DFT results

| compound | symmetry | functional | calculated band gap [eV] |
|---|---|---|---|
| Tl3Th2PuTe6 | C2/m, monoclinic | HSE06 | 0.00 |
| FrCuS3 | C2/c, monoclinic | r2SCAN+rVV10 | 1.14 |
| C38H12F10N4 | P-1, triclinic | HSE06 | 1.97 |
| CaInAlS4 | Cmcm, orthorhombic | HSE06 | 2.54 |
| CuAu5Si | P4/mmm, tetragonal | r2SCAN | 0.00 |
| Ag2Zn4Al3 | C2/m, monoclinic | r2SCAN | 0.00 |
| CaYMn2O6 | Pmc21, orthorhombic | HSE06 | 0.00 |
| Rh5Zn6 | Immm | r2SCAN | 0.00 |